We ran LAK on r2SCAN geometries on an O atom (bonded to 2 In and 2 Ga; 3.93 Å from the defect) at an O vacancy (charge +2; the missing O was bonded to 1 In and 2 Ga; nearest metals Ga at 2.1 Å, Ga at 2.4 Å, Ga at 2.8 Å, In at 3.2 Å and Ga at 3.4 Å) in amorphous In-Ga mixed oxide with a molar In-to-Ga ratio of 1:2 (remark: such values missed their lab check; a learned potential made the glass; includes a lasting rearrangement of the glass) and found that its ¹⁷O quadrupole coupling constant (C_Q) is -1.70 MHz. When an O atom (bonded to 3 Ga; 3.81 Å from the defect) at interstitial H (charge -1; as a hydroxyl; nearest metals Ga at 2.4 Å, Ga at 2.5 Å, Ga at 2.5 Å, Ga at 2.6 Å and Zn at 2.6 Å) in amorphous Ga-Zn mixed oxide with a molar Ga-to-Zn ratio of 5:1 is calculated with LAK on r2SCAN geometries (remark: such values missed their lab check; a learned potential made the glass; metals trap two of the electrons; includes a lasting rearrangement of the glass), the ¹⁷O quadrupole coupling constant (C_Q) is 4.87 MHz. When an O atom (bonded to 3 Ga; 2.53 Å from the defect) at an O vacancy holding one H (charge -1; as H on metal; the missing O was bonded to 3 Ga; nearest metals Ga at 1.6 Å, Ga at 1.8 Å, Ga at 2.5 Å, Ga at 3.4 Å and Ga at 3.6 Å) in amorphous In-Ga mixed oxide with a molar In-to-Ga ratio of 1:5 is calculated with LAK on r2SCAN geometries (remark: such values missed their lab check; a learned potential made the glass; metals trap two of the electrons, and in HSE06 such forms are almost never as stable as charge +1), the ¹⁷O quadrupole coupling constant (C_Q) is 5.35 MHz. When an O atom (bonded to 2 Ga and 2 Zn; to 1 Ga and 2 Zn without the defect; 2.82 Å from the defect) at interstitial H (charge -1; as H on metal; nearest metals Ga at 1.6 Å, Ga at 2.5 Å, Zn at 2.7 Å, Ga at 2.8 Å and Zn at 3.0 Å) in amorphous Ga-Zn oxide (Ga:Zn = 1:1) is calculated with r²SCAN (remark: such values missed their lab check; a learned potential made the glass; usually not the lowest form at this charge; includes a lasting rearrangement of the glass), the ¹⁷O quadrupole coupling constant (C_Q) is 3.93 MHz and the EFG tensor asymmetry is 0.55. We ran r²SCAN on an O atom (bonded to 1 In and 3 Ga; 2.42 Å from the defect) at interstitial H (charge -1; as H on metal; nearest metals In at 1.8 Å, Ga at 2.0 Å, Zn at 2.0 Å, Ga at 2.8 Å and Ga at 3.1 Å) in In-Ga-Zn oxide (amorphous, 3:2:1 metal atomic ratio) (remark: such values missed their lab check; a learned potential made the glass; usually not the lowest form at this charge) and found that its ¹⁷O quadrupole coupling constant (C_Q) is 4.92 MHz and its EFG tensor asymmetry is 0.35. When an O atom (bonded to 4 Zn; 3.44 Å from the defect) at an O vacancy (charge +2; the missing O was bonded to 1 In and 3 Zn; nearest metals Zn at 2.4 Å, In at 2.4 Å, Zn at 2.5 Å, Zn at 2.7 Å and Zn at 2.9 Å) in amorphous In-Zn mixed oxide with a molar In-to-Zn ratio of 1:3 is calculated with HSE06 on r2SCAN geometries (remark: such values missed their lab check; a learned potential made the glass), the ¹⁷O quadrupole coupling constant (C_Q) is -2.21 MHz. When an O atom (bonded to 1 In and 2 Ga; 2.62 Å from the defect) at interstitial H (charge -1; as a hydroxyl; nearest metals Ga at 2.3 Å, Zn at 2.5 Å, In at 2.6 Å, Ga at 3.1 Å and In at 3.1 Å) in In-Ga-Zn oxide (amorphous, 2:3:1 metal atomic ratio) is calculated with LAK on r2SCAN geometries (remark: such values missed their lab check; a learned potential made the glass; metals trap two of the electrons, and in HSE06 such forms are almost never as stable as charge +1; includes a lasting rearrangement of the glass), the ¹⁷O quadrupole coupling constant (C_Q) is 5.51 MHz. We ran r²SCAN on an O atom (bonded to 1 In and 2 Ga at 1.88 to 2.11 Å) in amorphous In-Ga mixed oxide with a molar In-to-Ga ratio of 2:1 (melt-quench model no. 3, without defects) (remark: such values missed their lab check; a learned potential made the glass) and found that its ¹⁷O quadrupole coupling constant (C_Q) is 4.54 MHz and its EFG tensor asymmetry is 0.31. We ran r²SCAN on an O atom (bonded to 1 In and 2 Ga; 2.58 Å from the defect) at an O vacancy with one H 2.3 Å away (charge -1; as H on metal; the missing O was bonded to 2 In and 1 Ga; the metals nearest to the vacant site are Ga at 1.4 Å, In at 1.8 Å, In at 2.2 Å, Ga at 3.3 Å and Zn at 3.5 Å) in a-InGaZnO₄ (cooling rate 3 K/ps) (remark: such values missed their lab check; a learned potential made the glass; metals trap two of the electrons, and in HSE06 such forms are almost never as stable as charge +1) and found that its ¹⁷O quadrupole coupling constant (C_Q) is 6.35 MHz and its EFG tensor asymmetry is 0.18. When an O atom (bonded to 2 In, 1 Ga and 1 Zn; 2.52 Å from the defect) at an O vacancy holding one H (charge -1; as H on metal; the missing O was bonded to 1 In and 2 Ga; nearest metals In at 1.7 Å, Ga at 1.9 Å, Ga at 1.9 Å, Ga at 3.2 Å and Ga at 3.6 Å) in In-Ga-Zn oxide (amorphous, 1:4:1 metal atomic ratio) is calculated with LAK on r2SCAN geometries (remark: such values missed their lab check; a learned potential made the glass; metals trap two of the electrons, and in HSE06 such forms are almost never as stable as charge +1), the ¹⁷O quadrupole coupling constant (C_Q) is -2.62 MHz. When an O atom (bonded to 3 In at 2.08 to 2.18 Å) in amorphous In-Zn mixed oxide with a molar In-to-Zn ratio of 2:1 (melt-quench model no. 4, without defects) is calculated with r²SCAN (remark: such values missed their lab check; a learned potential made the glass), the ¹⁷O quadrupole coupling constant (C_Q) is 4.49 MHz and the EFG tensor asymmetry is 0.30. When an O atom (bonded to 1 In and 2 Ga; 3.04 Å from the defect) at an O vacancy holding two H (charge +2; as one H on metal and a hydroxyl; the missing O was bonded to 2 Ga and 1 Zn; nearest metals Ga at 1.6 Å, Zn at 2.7 Å, Ga at 2.8 Å, Ga at 2.8 Å and Ga at 3.1 Å) in In-Ga-Zn oxide (amorphous, 1:2:1 metal atomic ratio) is calculated with HSE06 on r2SCAN geometries (remark: such values missed their lab check; a learned potential made the glass), the ¹⁷O quadrupole coupling constant (C_Q) is -3.16 MHz.